Within DFT-PBEsol, MnNi2Si (space group P4_2/mmc) (remark: not the ground state) is found to have a spin polarisation near the Fermi level of -31.35 %, a largest spin moment on one atom of 3.178 μB and an energy relative to the Fm-3m order of 93.53 meV/atom. Within PBE+D3(BJ), InGa3TeSe3 (space group P3m1) (+3.6% shear strain between [1-100] and [11-20]) is found to have a mean distance to the nearest neighbour of 2.535 Å, a shortest distance from Te to its first shell of neighbours of 2.628 Å and a longest distance from Te to its first shell of neighbours of 2.641 Å.